Formula	Space group	Theory	Result	experiment
rhodium(III) iodide (RhI$_3$)	C2/m, monoclinic	r²SCAN+rVV10	hole effective mass in the heaviest direction 4.19 m_0; energy separation to the next band at the valence band maximum 0.09 eV; minimum energy separation to the next conduction band for states near the CBM 0.07 eV; smallest energy separation to the next band among states near the valence band maximum 0.00 eV; electron mass m$_n$* along the lightest direction parallel to the layers 2.03 m_0; in-plane electron effective mass anisotropy ratio (max/min) 1.4	-
lithium tetrafluoronickelate(II) (Li$_2$NiF$_4$)	Pbam, orthorhombic	r²SCAN+U	calculated density 3.59 g/cm^3; E$_{compound}$ − E$_{competing}$ phases 22 meV/atom	Li2NiF4 (inverse spinel, Fd-3m): density 3.44 g/cm³
C2 O7 Ti2	C2/m, monoclinic	r²SCAN+rVV10	mean atomic volume 12 Å^3/atom	-
Ba1 Ge1 Li2 S4	I-42m, tetragonal	DFT-r2SCAN	formation enthalpy -1.5 eV atom⁻¹	-